Simulation summary

r²SCAN predicts that RhIrCu (#186) has a bare plasma frequency ω$_{pl}$ of 6.07 eV, a Fermi velocity v$_{F}$ (rms) of 4.85 ×10⁵ m/s, a figure of merit ρ$_{0λ}$ of 7.03 ×10⁻¹⁶ Ω m², a minimum plasma energy ħω_p of 5.20 eV, a ħω_p (max) of 6.46 eV and a resistivity × MFP along the best axis of 6.42 ×10⁻¹⁶ Ω m².
r²SCAN predicts that KSn (I41/acd) has a K/G of 1.58, a longitudinal speed of sound of 2.80 km s⁻¹, a transverse sound velocity of 1.64 km s⁻¹, a mean acoustic wave velocity of 1.82 km s⁻¹, a Debye temperature θ$_{D}$ of 161 K and a minimum phonon thermal conductivity of 0.30 W/m·K.
r²SCAN predicts that Pd6Au2B (Fm-3m) has an avg. Bader charge (Pd) of -0.03 e, an avg. Bader charge (Au) of -0.15 e and an avg. Bader charge (B) of 0.45 e.
r²SCAN predicts that Ca$_{2}$MgAu$_{4}$Zn$_{3}$ (#115) has a density of states at the Fermi energy of 0.37 per eV per atom.
r²SCAN gives CaYGa3 (Cmcm) a bare plasma frequency ω$_{pl}$ of 3.40 eV, a Fermi velocity v$_{F}$ (rms) of 4.96 ×10⁵ m/s, a figure of merit ρ$_{0λ}$ of 22.3 ×10⁻¹⁶ Ω m², a minimum plasma energy ħω_p of 1.89 eV, a ħω_p (max) of 4.01 eV and a resistivity × MFP along the best axis of 16.7 ×10⁻¹⁶ Ω m².
r2SCAN+U gives Mg$_{4}$Co$_{5}$Te$_{3}$O$_{18}$ (#15) an average electron effective mass of 0.42 m0.
HSE06 predicts that Rb$_{6}$AuBr$_{2}$Cl$_{3}$ (#12) has a calculated E$_{g}$ of 4.03 eV.
r²SCAN predicts that LaRuPd$_{2}$Ga$_{4}$ (#166) has a ⟨V$_{Bader}$⟩(La) of 23.9 Å3, a ⟨V$_{Bader}$⟩(Ru) of 16.7 Å3, a ⟨V$_{Bader}$⟩(Pd) of 19.9 Å3 and a ⟨V$_{Bader}$⟩(Ga) of 15.4 Å3.
HSE06 predicts that C$_{13}$H$_{14}$CdCl$_{2}$N$_{2}$ (#13) has a calculated E$_{g}$ of 3.83 eV.
r2SCAN+rVV10 predicts that C17H19IN2O (P-1) has an effective hole mass along a direction 10 degrees from the crystallographic b axis of 11 m0 and an effective mass of holes at an angle of 10° to [10$\bar{1}$] of 35 m0.
r2SCAN+rVV10 gives Li$_{2}$Ca$_{3}$Br$_{8}$ (#64) a density-of-states mass of conduction electrons of 1.6 m0, a CB effective density of states at room temperature of 5.2e+19 per cm³, an energy separation between the two lowest conduction bands of 0.00 eV, a hole effective mass m$_{p}$* of 2.1 m0, a hole density-of-states effective mass of 4.6 m0 and a valence-band effective DOS at room temperature of 2.5e+20 per cm³.
r²SCAN predicts that LaPt (Pnma) has a first-neighbor distance r(La–Pt) of 3.00 Å.
r2SCAN+rVV10 predicts that AgCuCdSnSe$_{4}$ (#82) has a 16 component of the elastic stiffness tensor in Voigt notation of -0.1 GPa.
r²SCAN gives Pd2Cu5Ag2 (C2/m) an interband imaginary permittivity ε″ at 0.5 eV of 81, an interband imaginary permittivity ε″ at 0.75 eV of 38, an interband imaginary permittivity ε″ at 1 eV of 16, an interband imaginary permittivity ε″ at 1.25 eV of 12, an interband imaginary permittivity ε″ at 1.5 eV of 13 and an interband imaginary permittivity ε″ at 2 eV of 12.
r²SCAN predicts that MgZnCo$_{4}$S$_{8}$ (#216) has an E$_{f}$ of -0.71 eV/atom.
r²SCAN gives Sc$_{2}$Hf$_{2}$Co$_{3}$ (#166) a Sc-site V$_{zz}$ of 3.17 ×10²¹ V/m², a (V$_{xx}$ − V$_{yy}$)/V$_{zz}$ at the Sc site of 0.00, a Sc NQCC (absolute value) of 16.9 MHz, a highest ν$_{NQR}$(Sc) of 3.62 MHz, a Hf-site V$_{zz}$ of -15.3 ×10²¹ V/m² and a (V$_{xx}$ − V$_{yy}$)/V$_{zz}$ at the Hf site of 0.00.